Simulation summary

tetragonal Nb2O5Sr (#141), wavelength: 633, thickness: 10; PBEsol, for the best-conducting or the mean polarisation; energy of the lowest plasmon for the best-conducting or the mean polarisation 2.19 eV
orthorhombic B4Mg3 (#71); PBEsol with the coupling to phonons; Sommerfeld coefficient γ 3.68 mJ/(mol K²)